Relaxed structures from a DFT study of a Ge dangling bond (backed by two O and one Ge) near the interface of GeO2 on Ge(001) (model 2)

They can include metastable forms and reference structures, such as a clean host or a free molecule. Learned potentials proposed many of the starting structures, and made any amorphous part.

A reaction's end (Ge124H6NO64, net moment 1 μB), relaxed in r2SCAN under constraints:
195
Lattice="11.3532 0 0 0 11.3532 0 -0.3471 0.6245 28.2975" pbc="T T T"
O 11.11 2.587 0.044
Ge 4.593 4.393 0.07
O 6.15 8.235 0.056
O 0.625 8.412 0.135
Ge 7.637 1.723 0.192
O 3.93 9.803 0.318
O 9.859 10.219 0.83
O 9.542 4.597 0.978
Ge 5.188 9.009 1.324
Ge 2.922 5.743 1.426
Ge 5.846 2.885 1.53
Ge 11.058 9.065 1.517
Ge 8.392 5.782 1.646
Ge 8.712 11.383 1.618
Ge 0.37 2.499 1.725
Ge 2.22 0.808 1.756
Ge 1.372 4.457 2.837
Ge 4.128 7.331 2.848
Ge 9.807 7.373 2.849
Ge 6.905 10.193 2.797
Ge 4.183 1.689 2.941
Ge 1.28 10.264 2.995
Ge 9.924 1.552 3.105
Ge 6.965 4.429 3.065
Ge 11.252 5.902 4.229
Ge 5.57 0.22 4.328
Ge 2.711 8.738 4.295
Ge 8.31 8.73 4.263
Ge 8.454 3.034 4.405
Ge 2.792 3.144 4.366
Ge 5.542 5.947 4.354
Ge 11.255 0.17 4.559
Ge 1.286 7.311 5.72
Ge 4.16 10.138 5.744
Ge 6.983 1.63 5.781
Ge 1.382 1.671 5.798
Ge 4.144 4.541 5.816
Ge 9.887 4.492 5.752
Ge 6.995 7.321 5.771
Ge 9.734 10.096 5.793
Ge 2.763 0.215 7.182
Ge 8.375 0.199 7.209
Ge -0.069 3.07 7.191
Ge 5.569 3.076 7.182
Ge 2.695 5.928 7.2
Ge 8.427 5.883 7.155
Ge 5.562 8.729 7.181
Ge 11.194 8.687 7.167
Ge 4.156 1.647 8.612
Ge 9.837 1.63 8.59
Ge 1.315 4.481 8.644
Ge 6.999 4.485 8.596
Ge 4.145 7.32 8.613
Ge 9.819 7.271 8.625
Ge 1.286 10.15 8.552
Ge 6.966 10.146 8.632
Ge 5.562 0.239 10.025
Ge 8.41 3.051 9.99
Ge 5.558 5.874 10.032
Ge 2.7 8.746 9.973
Ge 8.38 8.687 10.021
Ge -0.102 11.559 10.021
Ge 2.733 3.048 10.055
Ge -0.122 5.866 10.057
Ge 6.977 1.679 11.431
Ge 1.325 7.318 11.414
Ge 9.825 10.102 11.414
Ge 4.114 10.162 11.389
Ge 1.311 1.625 11.485
Ge 9.801 4.43 11.462
Ge 4.16 4.458 11.497
Ge 6.957 7.293 11.481
Ge 8.356 11.525 12.746
Ge -0.108 8.68 12.842
Ge 5.474 8.737 12.823
Ge -0.131 3.037 12.903
Ge 5.579 3.048 12.943
Ge 8.373 5.834 12.882
Ge 2.732 5.924 12.853
Ge 2.767 11.55 12.873
Ge 9.748 1.518 14.197
Ge 1.362 10.072 14.236
Ge 6.914 10.176 14.176
Ge 1.306 4.539 14.268
Ge 9.874 7.206 14.262
Ge 4.097 7.351 14.34
Ge 4.203 1.554 14.358
Ge 6.974 4.481 14.424
Ge 8.23 8.569 15.408
Ge -0.069 11.511 15.527
Ge 2.772 3.11 15.561
Ge 8.376 2.91 15.654
Ge -0.124 5.858 15.821
Ge 5.818 6.295 15.762
Ge 2.66 8.7 15.818
Ge 5.605 11.438 15.833
O 7.05 7.494 16.186
H 3.596 3.956 16.541
Ge 1.176 1.799 16.782
O 8.815 9.395 16.851
Ge 10.086 4.003 16.973
Ge 7.023 1.598 17.183
Ge 1.046 7.474 17.311
Ge 4.06 10.089 17.278
Ge 10.37 10.092 17.274
O 5.189 6.161 17.439
O 0.024 2.927 17.57
O -0.016 8.759 17.942
O 5.917 2.732 18.066
Ge 2.612 0.55 18.303
O 9.204 4.261 18.505
O 4.513 8.881 18.557
O 9.931 11.184 18.591
O 1.685 6.639 18.769
Ge 5.237 7.301 18.773
O 7.237 10.305 18.946
Ge 8.281 11.737 18.92
O 3.325 1.991 19.136
Ge 4.976 2.376 19.491
O 1.637 10.99 19.468
O 6.753 7.648 19.614
O 4.364 6.327 19.971
Ge 9.907 4.22 20.087
O 5.638 0.891 20.167
O 10.826 5.689 20.328
Ge 1.222 5.881 20.273
Ge 7.239 9.189 20.259
O 10.891 2.804 20.46
O 1.93 4.264 20.516
N 8.49 0.998 20.675
H 9.467 1.289 20.738
O 5.212 3.582 20.724
H 7.95 1.847 20.82
O 8.847 8.953 20.929
O 8.529 3.959 21.132
Ge 1.193 11.225 21.118
Ge 5.047 5.259 21.164
O 10.828 10.984 21.326
Ge 1.015 3.028 21.384
O 1.733 1.462 21.619
O 6.379 9.935 21.623
O 1.613 6.837 21.688
Ge 5.698 11.537 21.748
O 6.567 5.866 21.779
O 1.839 9.878 21.993
Ge 9.816 9.815 22.074
Ge 7.883 4.933 22.415
O 4.042 8.232 22.351
H 8.483 11.686 22.444
O 3.935 5.331 22.51
O 4.162 11.272 22.509
Ge 3.033 6.808 22.702
O 6.529 1.31 22.796
Ge 3.355 9.77 22.819
O 0.549 3.622 22.956
O 9.223 5.899 22.959
O 8.832 11.026 23.126
O 10.375 8.629 23.183
O 7.3 3.937 23.713
Ge 9.348 7.369 23.877
O 7.714 8.003 23.978
Ge 6.66 2.396 24.16
O 0.674 11.106 24.157
H 1.38 10.457 24.339
O 2.666 6.929 24.409
O 2.989 9.73 24.546
Ge 0.9 3.296 24.633
O 2.537 2.696 24.772
Ge 8.445 11.305 24.959
O 7.944 1.606 25.072
O 5.3 2.743 25.148
O 10.261 7.125 25.316
O 5.116 8.17 25.316
O -0.175 2.125 25.377
O 0.685 4.839 25.372
Ge 3.361 8.213 25.387
Ge 6.812 8.541 25.386
O 7.103 10.293 25.39
Ge 0.143 11.779 25.67
O 9.871 11.066 25.902
Ge 3.776 2.759 25.995
Ge 10.784 5.715 26.198
O 9.362 4.738 26.5
O 7.552 7.687 26.705
O 2.528 8.195 26.891
O 3.81 1.323 26.992
O 3.521 4.197 26.952
O 1.248 11.369 26.951
H 6.646 1.868 27.198
O 5.372 6.151 27.59
O 0.198 6.368 27.606
Ge 2.633 11.812 27.999
Ge 9.152 3.924 28.057
Ge 6.605 7.298 28.15
Ge 1.317 7.646 28.089

A reaction's end (Ge124H6NO64, net moment 1 μB), relaxed in r2SCAN:
195
Lattice="11.3532 0 0 0 11.3532 0 -0.3471 0.6245 28.2975" pbc="T T T"
O 11.109 2.558 0.05
Ge 4.573 4.357 0.087
O 6.182 8.203 0.068
Ge 7.628 1.702 0.193
O 0.65 8.414 0.151
O 3.962 9.798 0.305
O 9.863 10.204 0.853
O 9.54 4.551 1.007
Ge 5.204 8.989 1.314
Ge 2.913 5.72 1.438
Ge 5.851 2.868 1.544
Ge 11.066 9.052 1.528
Ge 8.394 5.754 1.649
Ge 8.711 11.37 1.622
Ge 2.24 0.792 1.741
Ge 0.377 2.476 1.726
Ge 1.367 4.436 2.845
Ge 4.132 7.316 2.842
Ge 9.809 7.354 2.845
Ge 6.907 10.176 2.798
Ge 4.186 1.676 2.948
Ge 1.292 10.257 2.993
Ge 9.926 1.538 3.107
Ge 6.966 4.415 3.076
Ge 11.253 5.888 4.231
Ge 5.573 0.206 4.328
Ge 2.719 8.727 4.292
Ge 8.315 8.716 4.26
Ge 8.459 3.022 4.409
Ge 2.795 3.131 4.371
Ge 5.545 5.94 4.357
Ge 11.263 0.16 4.557
Ge 1.289 7.303 5.715
Ge 4.162 10.129 5.744
Ge 6.985 1.619 5.78
Ge 1.384 1.663 5.801
Ge 4.146 4.534 5.816
Ge 9.888 4.483 5.754
Ge 6.999 7.314 5.773
Ge 9.739 10.086 5.789
Ge 2.767 0.209 7.183
Ge 8.38 0.193 7.206
Ge -0.065 3.066 7.193
Ge 5.573 3.07 7.18
Ge 2.699 5.923 7.198
Ge 8.432 5.878 7.158
Ge 5.567 8.726 7.181
Ge 11.198 8.679 7.163
Ge 1.285 10.145 8.547
Ge 4.159 1.643 8.612
Ge 9.836 1.63 8.588
Ge 1.318 4.479 8.644
Ge 7.001 4.482 8.592
Ge 4.147 7.319 8.609
Ge 9.825 7.268 8.628
Ge 6.972 10.145 8.631
Ge 5.569 0.239 10.025
Ge 8.413 3.056 9.991
Ge 5.561 5.874 10.025
Ge 2.699 8.744 9.967
Ge 8.384 8.687 10.021
Ge -0.105 11.556 10.013
Ge 2.738 3.05 10.053
Ge -0.115 5.866 10.062
Ge 6.979 1.686 11.432
Ge 1.332 7.319 11.419
Ge 9.826 10.104 11.414
Ge 4.114 10.161 11.377
Ge 1.305 1.624 11.47
Ge 9.802 4.438 11.465
Ge 4.163 4.466 11.494
Ge 6.957 7.295 11.476
Ge 8.351 11.525 12.743
Ge -0.102 8.685 12.842
Ge 5.462 8.727 12.813
Ge -0.133 3.033 12.896
Ge 5.581 3.062 12.941
Ge 2.743 5.93 12.861
Ge 8.378 5.852 12.886
Ge 2.764 11.554 12.851
Ge 9.749 1.512 14.194
Ge 1.379 10.074 14.227
Ge 6.889 10.178 14.156
Ge 4.181 1.569 14.333
Ge 1.304 4.538 14.255
Ge 9.875 7.229 14.274
Ge 6.975 4.504 14.424
Ge 4.109 7.352 14.365
Ge 8.221 8.605 15.405
Ge -0.035 11.528 15.511
Ge 8.377 2.924 15.636
Ge 2.769 3.122 15.558
Ge -0.122 5.849 15.807
Ge 5.843 6.317 15.803
Ge 2.664 8.709 15.827
Ge 5.527 11.411 15.8
O 7.079 7.518 16.22
H 3.613 3.971 16.52
Ge 1.186 1.81 16.791
O 8.789 9.536 16.801
Ge 10.086 4.002 16.966
Ge 6.949 1.6 17.085
Ge 10.406 10.093 17.241
Ge 1.05 7.46 17.291
Ge 4.037 10.079 17.337
O 5.244 6.17 17.489
O 0.001 2.906 17.577
O -0.071 8.707 17.903
O 5.953 2.697 18.122
Ge 2.57 0.546 18.345
O 9.198 4.287 18.486
O 4.522 8.868 18.596
O 9.939 11.172 18.578
Ge 8.257 11.663 18.704
O 1.706 6.662 18.759
Ge 5.267 7.303 18.834
O 7.216 10.303 19.033
O 3.312 1.997 19.135
Ge 4.963 2.349 19.521
O 1.517 11.051 19.489
O 6.767 7.66 19.708
O 4.377 6.323 20.008
Ge 9.878 4.335 20.079
O 5.588 0.856 20.208
O 10.805 5.791 20.28
Ge 1.211 5.931 20.267
N 8.534 1.285 20.404
Ge 7.246 9.199 20.373
H 9.533 1.534 20.463
H 8.014 2.163 20.484
O 10.83 2.901 20.501
O 1.877 4.298 20.505
O 5.202 3.577 20.73
O 8.848 9.073 21.029
O 8.447 4.07 21.051
Ge 5.015 5.239 21.213
Ge 1.095 11.27 21.157
H 8.331 0.769 21.262
Ge 0.976 3.082 21.414
O 10.737 11.069 21.411
O 1.681 1.509 21.621
O 1.586 6.877 21.685
O 6.324 9.958 21.68
Ge 5.643 11.556 21.822
O 6.492 5.833 21.931
O 1.806 9.934 21.998
Ge 9.762 9.907 22.279
O 3.987 8.261 22.368
Ge 7.874 4.928 22.461
O 3.849 5.319 22.509
O 4.137 11.297 22.633
O 6.512 1.422 22.712
Ge 2.995 6.824 22.715
O 9.234 5.9 22.932
Ge 3.297 9.793 22.864
O 0.55 3.681 22.991
O 10.429 8.576 23.163
O 8.784 10.972 23.28
O 7.483 3.852 23.758
Ge 9.374 7.362 23.871
O 7.73 7.976 23.992
Ge 6.702 2.361 24.181
O 0.582 11.047 24.199
O 2.641 6.918 24.424
H 1.272 10.384 24.381
O 2.932 9.706 24.586
Ge 0.909 3.295 24.66
O 2.543 2.688 24.767
Ge 8.457 11.227 24.994
O 5.3 2.822 25.082
O 7.846 1.504 25.173
O 10.267 7.094 25.32
O 5.11 8.145 25.308
O -0.169 2.12 25.378
O 0.708 4.819 25.445
Ge 3.359 8.19 25.405
Ge 6.818 8.499 25.406
O 7.123 10.223 25.537
Ge 0.104 11.771 25.714
Ge 3.802 2.752 25.971
O 9.846 11.119 26.051
Ge 10.779 5.699 26.221
O 9.357 4.72 26.52
O 7.533 7.573 26.696
O 2.549 8.145 26.924
O 1.276 11.376 26.948
O 3.853 1.306 26.961
O 3.513 4.159 26.969
H 6.619 1.849 27.211
O 5.338 6.129 27.617
O 0.159 6.372 27.641
Ge 2.669 11.809 27.975
Ge 9.149 3.895 28.066
Ge 1.312 7.626 28.103
Ge 6.601 7.249 28.155

A reaction's end (Ge124H6NO64, net moment 1 μB), relaxed in r2SCAN under constraints:
195
Lattice="11.3532 0 0 0 11.3532 0 -0.3471 0.6245 28.2975" pbc="T T T"
O 11.111 2.519 0.046
Ge 4.566 4.317 0.092
O 6.218 8.176 0.1
Ge 7.632 1.66 0.173
O 0.702 8.415 0.192
O 3.984 9.783 0.274
O 9.866 10.166 0.872
O 9.532 4.475 1.041
Ge 5.196 8.96 1.304
Ge 2.894 5.662 1.45
Ge 5.861 2.829 1.539
Ge 11.076 9.024 1.546
Ge 8.401 5.714 1.635
Ge 8.706 11.335 1.618
Ge 2.258 0.752 1.727
Ge 0.378 2.429 1.72
Ge 4.123 7.276 2.827
Ge 9.818 7.307 2.838
Ge 6.904 10.136 2.794
Ge 4.196 1.637 2.946
Ge 1.365 4.38 2.86
Ge 1.303 10.231 2.997
Ge 9.926 1.499 3.102
Ge 6.971 4.384 3.067
Ge 11.263 5.849 4.234
Ge 5.584 0.17 4.329
Ge 5.55 5.909 4.349
Ge 2.727 8.691 4.289
Ge 8.326 8.677 4.252
Ge 8.466 2.991 4.402
Ge 2.808 3.086 4.376
Ge 11.273 0.133 4.558
Ge 1.301 7.266 5.714
Ge 4.174 10.087 5.741
Ge 1.399 1.626 5.807
Ge 6.998 1.582 5.775
Ge 9.898 4.441 5.751
Ge 4.159 4.497 5.811
Ge 7.011 7.276 5.767
Ge 9.753 10.049 5.781
Ge 2.787 0.174 7.184
Ge 8.403 0.16 7.201
Ge -0.043 3.036 7.199
Ge 5.594 3.038 7.175
Ge 8.451 5.846 7.157
Ge 2.718 5.889 7.198
Ge 11.215 8.649 7.162
Ge 5.591 8.691 7.184
Ge 1.309 10.11 8.544
Ge 4.185 1.609 8.606
Ge 9.86 1.592 8.585
Ge 7.026 4.441 8.586
Ge 1.339 4.45 8.645
Ge 9.848 7.236 8.623
Ge 4.173 7.277 8.608
Ge 6.998 10.113 8.628
Ge 2.772 3.023 10.046
Ge 8.445 3.025 9.991
Ge 5.599 5.838 10.021
Ge 2.732 8.716 9.964
Ge 8.415 8.659 10.017
Ge -0.069 11.528 10.01
Ge 5.602 11.565 10.025
Ge -0.086 5.845 10.065
Ge 7.018 1.653 11.433
Ge 1.371 7.295 11.417
Ge 4.147 10.131 11.373
Ge 9.861 10.073 11.403
Ge 1.346 1.599 11.459
Ge 4.203 4.43 11.489
Ge 9.833 4.412 11.462
Ge 6.993 7.26 11.465
Ge 8.408 11.502 12.745
Ge -0.057 8.669 12.839
Ge 5.506 8.697 12.8
Ge 2.812 11.539 12.845
Ge -0.08 3.018 12.88
Ge 8.415 5.828 12.89
Ge 2.797 5.913 12.857
Ge 5.63 3.036 12.953
Ge 6.937 10.136 14.133
Ge 9.812 1.504 14.178
Ge 1.373 4.507 14.239
Ge 1.417 10.069 14.216
Ge 4.237 1.535 14.338
Ge 9.933 7.197 14.264
Ge 7.02 4.479 14.437
Ge 4.156 7.338 14.367
Ge 8.277 8.574 15.39
Ge 0.02 11.535 15.511
Ge 8.451 2.904 15.629
Ge 2.83 3.101 15.561
Ge -0.038 5.834 15.791
Ge 5.883 6.297 15.819
Ge 2.724 8.73 15.821
Ge 5.636 11.398 15.788
O 7.15 7.471 16.194
H 3.688 3.976 16.482
Ge 1.264 1.788 16.818
O 8.815 9.515 16.783
Ge 10.171 3.986 16.942
Ge 7.072 1.549 17.086
Ge 10.421 10.103 17.215
Ge 1.101 7.481 17.267
Ge 4.072 10.143 17.318
O 5.275 6.193 17.497
O 0.064 2.885 17.582
O -0.03 8.724 17.849
O 5.877 2.578 17.932
Ge 2.707 0.653 18.413
O 9.256 4.354 18.408
O 4.574 8.911 18.528
O 9.996 11.167 18.554
O 1.726 6.724 18.755
Ge 5.296 7.344 18.835
Ge 8.332 11.697 18.796
O 3.472 2.135 19.002
O 7.181 10.391 19.041
O 1.627 11.137 19.522
Ge 5.164 2.312 19.58
O 6.798 7.712 19.69
H 6.854 2.327 20.015
Ge 9.816 4.458 20.049
O 4.375 6.426 20.02
O 10.759 5.919 20.216
O 5.062 0.674 20.348
Ge 1.162 6.027 20.261
N 8.462 1.278 20.367
Ge 7.24 9.263 20.368
H 9.313 1.818 20.521
O 1.799 4.389 20.49
O 10.731 3.04 20.581
O 5.001 3.633 20.744
O 8.317 4.31 20.905
O 8.857 9.149 20.995
H 8.043 1.011 21.249
Ge 4.939 5.286 21.223
Ge 1.137 11.362 21.173
Ge 0.915 3.191 21.429
O 10.79 11.098 21.41
O 1.649 1.63 21.621
O 1.53 6.98 21.681
O 6.313 9.931 21.711
Ge 5.584 11.508 21.911
O 6.374 5.878 22.036
O 1.907 10.08 22.04
Ge 9.759 9.978 22.255
Ge 7.816 4.995 22.422
O 3.736 5.359 22.486
O 3.94 8.293 22.488
O 6.503 1.452 22.641
Ge 2.919 6.866 22.742
O 9.195 5.942 22.909
O 0.56 3.794 23.028
Ge 3.292 9.829 23.031
O 4.316 11.222 23.065
O 10.398 8.629 23.153
O 8.781 11.001 23.299
O 7.542 3.832 23.683
Ge 9.351 7.402 23.84
O 7.701 7.999 23.989
Ge 6.702 2.377 24.117
O 0.524 11.051 24.209
H 1.137 10.318 24.399
O 2.592 6.876 24.467
Ge 0.912 3.331 24.674
O 2.785 9.643 24.711
O 2.534 2.69 24.768
O 5.31 2.864 25.042
Ge 8.439 11.242 25.003
O 7.791 1.506 25.162
O 10.255 7.091 25.283
O -0.176 2.144 25.359
O 5.075 8.175 25.352
Ge 6.793 8.506 25.403
O 0.714 4.812 25.546
Ge 3.322 8.132 25.457
O 7.131 10.219 25.579
Ge 0.078 11.8 25.717
Ge 3.821 2.744 25.937
O 9.816 11.18 26.09
Ge 10.741 5.713 26.215
O 9.327 4.723 26.533
O 7.512 7.544 26.673
O 3.869 1.294 26.93
O 3.519 4.127 26.973
O 2.594 8.013 27.017
O 1.253 11.408 26.958
H 6.615 1.796 27.201
O 5.327 6.103 27.644
O 0.048 6.411 27.665
Ge 2.686 11.796 27.942
Ge 9.153 3.858 28.057
Ge 6.609 7.215 28.141
Ge 1.282 7.573 28.135
